Formula & Symmetry & Theory & Bulk modulus [GPa] & experiment \\
\hline
CaTiSiO5 & C2/c & revPBE+D3, Reuss's bound, as under hydrostatic pressure & 124 & bulk modulus 131.4 GPa (titanite A2/a, isothermal, high-pressure A2/a phase, fit to data above 3.6 GPa, K' fixed at 4, high-pressure X-ray diffraction) \\